Calculated properties

At the HSE06+D3 level, a 2D slab of CaMgSbI (two layers, turned 180°, I over I) shows an ionization potential (IP) of 5.58 eV.
At the LDA level, a 2D slab of Te2Se (two layers, parallel, Te over Se) (remark: doubtful) shows an ionization potential (IP) of 5.68 eV.
At the r2SCAN+D4 level, a 2D slab of LuOBr shows an ionization potential (IP) of 7.44 eV.
According to rev-vdW-DF2, a sheet of CdBr2 (two layers, turned 180°, Br over Br) has an ionization potential (IP) of 7.35 eV.
According to HISS, a 2D slab of BSe (two layers, turned 180°, Se over a hollow) has an ionization potential (IP) of 6.36 eV.
According to LDA, a 2D slab of Ag2BrI (two layers, parallel, I over a hollow) (remark: doubtful) has an ionization potential (IP) of 6.24 eV.
According to rev-vdW-DF2, a 2D slab of CaTlSCl (remark: doubtful) has an ionization potential (IP) of 7.16 eV.
According to LDA, a sheet of In2SeS (two layers, parallel, S over In) (remark: doubtful) has an ionization potential (IP) of 5.81 eV.